ωB97X-D3(BJ) run on transition state of the gas-phase protolysis Hf(N(CH3)2)3Cp + CH3OH → Hf(N(CH3)2)3(CH3O) + CpH, singlet path finished: breaking Hf–C bond length = 2.73 Å, Mayer bond index of the breaking Hf···C bond = 0.57, breaking H–O bond length = 1.29 Å, Mayer bond index of the breaking H···O bond = 0.34, distance between the Hf and O atoms of the bond being made = 2.10 Å, Hf–O Mayer bond order (forming bond) = 0.63
DFT-r2SCAN run on rutile titanium dioxide, substitutional Tc on the Ti site, net spin 3 μB at charge 0 and 2 μB at charge -1 (remark: one charge would lose its carrier to a band; depends on the cell's size) finished: mass-weighted displacement ΔQ between charge states 0 and -1 = 1.98 amu^½ Å, largest atomic displacement between the 0 and -1 charge states = 0.14 Å
HSE06 ΔSCF run on HfO2/SiO2 on Si0.75Ge0.25(001) strained to Si, O atom (bonded to 2 Si at 1.65 to 1.67 Å with an angle of 138°; 2.4 Å from the defect's centre; 0.1 Å into the Si0.75Ge0.25 from the Si0.75Ge0.25/SiO2 interface at the channel's upper face) at a Si dangling bond (backed by one Ge, one O and one Si) with added Br (charge 0; 0.2 Å into the Si0.75Ge0.25 from the Si0.75Ge0.25/SiO2 interface at the channel's upper face) in a stack (remark: atoms' shifts narrowly missed their lab check; one small model of the interface; the alloy is an ordered stand-in; includes this model's interface dipole) finished: O 1s core-level shift (CLS) referenced to the mean binding energy within the a-SiO2 on the channel's upper side in the absence of the defect = -0.85 eV
DFT-r2SCAN run on Co substituting for Si at the (131) twin boundary in C54 TiSi2, 1.37 solute atoms per nm², with a the shortest axis and c the longest (remark: not checked against measurements) finished: lowest segregation energy relative to the same kind of site in bulk TiSi2 (negative if bound) = -1.22 eV